When Sc6B8NF (P21/m, #11) is calculated with r²SCAN, the computed band gap Eg is 0.00 eV. We ran r²SCAN on v_Ga (q = 0) in SmGaN (P4/nmm, #129) (remark: 4f moments left out) and found that its total magnetic moment difference (cell with one vacancy minus perfect cell) is 0.00 μB. When the (010) surface of BaSiN2 (Cmce) is calculated with r²SCAN, the r2SCAN energy change on adsorption of H2 without dissociation is -0.12 eV. When Na4CuSc2In3ZrS12 (P2/m, #10) is calculated with DD-r2SCANH with spin-orbit coupling, the computed band gap Eg is 1.83 eV. When GeSiB5 (P21/c, #14) is calculated with r²SCAN, the ion-clamped dielectric constant (r²SCAN) is 9.02. We ran r2SCAN+rVV10 on the (101) facet of Zr2Si (dizirconium silicide) (I4/mcm, #140) and found that its E_surf is 2.32 J m-2. When the Y3Cu2Al9 (012) surface (Immm, #71) is calculated with r²SCAN, the work function is 3.91 eV. When the (111) surface of IrIn3 (P42/mnm) is calculated with r²SCAN, the r²SCAN ΔE_ads(H) is -0.52 eV, the r²SCAN ΔE_ads(S) is -1.11 eV and the difference in adsorption energies (H minus S) at the r²SCAN level is 0.59 eV. When DyCoSi (Pnma, #62) is calculated with r²SCAN, the elastic shear modulus is 62 GPa and the Young's modulus of elasticity is 154 GPa. We ran r²SCAN on Cr6C5 (C2/m, #12) and found that its bulk modulus K is 196 GPa. We ran r²SCAN on Zr8Os13Si3 (P-3m1, #164) and found that its calculated density is 13.88 g cm⁻³, its formation energy ΔEcp relative to the most competing phases is 102 meV per atom, its atomisation energy per atom is 7.39 eV atom⁻¹ and its density of states at the Fermi energy is 0.90 per eV per atom. When HoErWB6 (P6mm, #183) is calculated with r2SCAN+rVV10 (remark: 4f levels left out), the computed band gap Eg is 0.00 eV.